DFT results

crystal & space group & method & result \\
\hline
Li3CuFe2O6 & C2/m & r²SCAN+U & energy above hull 24 meV/atom; density 4.51 g/cm³ \\
As3 Ca2 Mn1 Pd4 & P-4m2 & DFT-r2SCAN & electrons per atom (filled shells, Mn 3d) 5.4; band centre from the Fermi level (filled shells, Mn 3d) -3.54 eV; electrons per atom (filled shells, Pd 4d) 9.3; band centre from the Fermi level (filled shells, Pd 4d) -3.49 eV; electrons per atom (filled shells, As 4s) 1.7; band centre from the Fermi level (filled shells, As 4s) -11.63 eV \\
U3Fe4Ge4 & Immm & DFT-r2SCAN & electrons per atom (filled shells, Ge 4s) 1.3; band centre from the Fermi level (filled shells, Ge 4s) -8.85 eV; electrons per atom (filled shells, Ge 4p) 2.9; band centre from the Fermi level (filled shells, Ge 4p) -2.88 eV \\
Br6 Ce1 In2 Na1 & R3 & DFT-HSE06 & calculated band gap 4.14 eV \\
Br8 Na1 Rb4 Tl3 & R-3m & r²SCAN+rVV10 & electron density of states mass 0.55 m_e; effective density of conduction states at 300 K 1e+19 per cm³; distance to the next conduction band 0.61 eV; hole mass 3.1 m_e; hole density of states mass 8.8 m_e; effective density of valence states at 300 K 6.6e+20 per cm³ \\
KIO2F2 & Pca21 & DFT-r2SCAN & hole mass (along c) 2.2 m_e; hole mass (along a) 8.1 m_e \\
Al2 Au1 Ru1 & Cmmm & DFT-r2SCAN & permittivity at 633 nm (ε1) -3.9; permittivity at 633 nm (ε2) 11 \\
Li1 Rb1 S3 Th1 & Cmcm & r²SCAN+rVV10 & field gradient Vzz (Rb) 1.35 ×10²¹ V/m²; field gradient's asymmetry (Rb) 0.07; quadrupole coupling size (Rb) 4.37 MHz; highest NQR line (Rb) 2.19 MHz; field gradient Vzz (Li) -0.058 ×10²¹ V/m²; field gradient's asymmetry (Li) 0.87 \\